Computed values

formula & system & theory & remark & bond dissociation energy at 0 K [eV] \\
\hline
the gas-phase dissociation chd → C6H7 (SMILES [CH]1C=CC=CC1) + H & parent molecule: 1,3-cyclohexadiene & CCSD(T)//ωB97X-D3(BJ) & not checked against measurements & 3.23 \\